First-principles data

Formula, Symmetry, Case, Method, Remark, Result
GaHPRb, P3m1, "substitutional Cs impurity at the Rb site, substitution level 1/9", SCAN+rVV10, doubtful: it includes the strain energy of another functional's geometry, substitutional energy 0.10 eV
AlZnZr2, I4/mmm, "(100) facet, 6.4-Å-thick slab", HSE06, -, work function Φ 3.71 eV